Computed values

ZrAl2B6 (space group P6/mmm) / r2SCAN / elastic stiffness constant C11: 519 GPa / elastic stiffness constant C12: 118 GPa / elastic stiffness constant C13: 73.7 GPa / elastic stiffness constant C33: 352 GPa / elastic stiffness constant C44: 85.3 GPa
Ba₃PtS₂ (space group Immm) / r2SCAN+rVV10 / elastic stiffness constant C11: 75.1 GPa / elastic stiffness constant C12: 16.4 GPa / elastic stiffness constant C13: 43.1 GPa / elastic stiffness constant C22: 101 GPa / elastic stiffness constant C23: 16.7 GPa / elastic stiffness constant C33: 75.9 GPa
Sr3Pt2P4 (space group C2/m) / r2SCAN / elastic stiffness constant C44: 44.7 GPa / elastic stiffness constant C55: 60.2 GPa / elastic stiffness constant C66: 42.6 GPa / elastic stiffness constant C15: -12.5 GPa / elastic stiffness constant C25: -13.6 GPa / elastic stiffness constant C35: -21.2 GPa
YMgCu₂Ge₂ (space group P-3m1) / r2SCAN / elastic stiffness constant C11: 212 GPa / elastic stiffness constant C12: 64.2 GPa / elastic stiffness constant C13: 49.3 GPa / elastic stiffness constant C33: 123 GPa / elastic stiffness constant C44: 51.1 GPa / elastic stiffness constant C14: 15.7 GPa
Mg₂TiTa₂N₆ (space group C2/m) / r2SCAN / elastic stiffness constant C44: 32.8 GPa / elastic stiffness constant C55: 88.5 GPa / elastic stiffness constant C66: 183 GPa / elastic stiffness constant C15: 7.7 GPa / elastic stiffness constant C25: -18.7 GPa / elastic stiffness constant C35: -6.1 GPa
Ag2GaAl (space group Pmm2) / r2SCAN / elastic stiffness constant C11: 149 GPa / elastic stiffness constant C12: 74.9 GPa / elastic stiffness constant C13: 62.0 GPa / elastic stiffness constant C22: 123 GPa / elastic stiffness constant C23: 70.8 GPa / elastic stiffness constant C33: 167 GPa
Sr₄Cu₃Mn₂O₄S₄ (space group Ibam) / r2SCAN / elastic stiffness constant C44: 56.7 GPa / elastic stiffness constant C55: 57.7 GPa / elastic stiffness constant C66: 62.4 GPa
Ca₂Ir₂In₃ (space group C2/m) / r2SCAN / elastic stiffness constant C11: 103 GPa / elastic stiffness constant C12: 55.4 GPa / elastic stiffness constant C13: 52.9 GPa / elastic stiffness constant C22: 140 GPa / elastic stiffness constant C23: 92.2 GPa / elastic stiffness constant C33: 125 GPa
WMo₃ (space group P2/m) / r2SCAN / elastic stiffness constant C46: 24.9 GPa
La3Ag3Au2 (space group P-62m) / r2SCAN / elastic stiffness constant C11: 92.0 GPa / elastic stiffness constant C12: 49.1 GPa / elastic stiffness constant C13: 58.0 GPa / elastic stiffness constant C33: 93.5 GPa / elastic stiffness constant C44: 24.1 GPa
MnGa₂O₄ (space group I-4) / r2SCAN+U / elastic stiffness constant C11: 120 GPa / elastic stiffness constant C12: 87.9 GPa / elastic stiffness constant C13: 82.0 GPa / elastic stiffness constant C33: 104 GPa / elastic stiffness constant C44: 49.2 GPa / elastic stiffness constant C66: 48.0 GPa
CuInV₄S₈ (space group I-4m2) / r2SCAN / elastic stiffness constant C11: 157 GPa / elastic stiffness constant C12: 59.1 GPa / elastic stiffness constant C13: 72.5 GPa / elastic stiffness constant C33: 118 GPa / elastic stiffness constant C44: 50.3 GPa / elastic stiffness constant C66: 37.5 GPa
rhombohedral BaCN₂ / r2SCAN / elastic stiffness constant C11: 41.7 GPa / elastic stiffness constant C12: 25.0 GPa / elastic stiffness constant C13: 37.8 GPa / elastic stiffness constant C33: 129 GPa / elastic stiffness constant C44: 5.9 GPa / elastic stiffness constant C14: 3.0 GPa
TlTmSe2 (space group R-3m) / r2SCAN+rVV10 / elastic stiffness constant C11: 87.7 GPa / elastic stiffness constant C12: 23.9 GPa / elastic stiffness constant C13: 31.5 GPa / elastic stiffness constant C33: 84.6 GPa / elastic stiffness constant C44: 31.4 GPa / elastic stiffness constant C14: 12.6 GPa
SrMg₂ZnF₈ (space group Cmmm) / r2SCAN / elastic stiffness constant C44: 14.5 GPa / elastic stiffness constant C55: 51.7 GPa / elastic stiffness constant C66: 14.0 GPa
Ba2VO(PO4)2 (space group C2/c) / r2SCAN+U / elastic stiffness constant C11: 126 GPa / elastic stiffness constant C12: 35.7 GPa / elastic stiffness constant C13: 35.7 GPa / elastic stiffness constant C22: 91.4 GPa / elastic stiffness constant C23: 35.8 GPa / elastic stiffness constant C33: 98.4 GPa